DFT results

HSE06@PBE run on GaAl2P2As (space group P3m1) finished: calculated widest gap in the density of states around EF = 2.064 eV, calculated energy gap between occupied and unoccupied states = 2.064 eV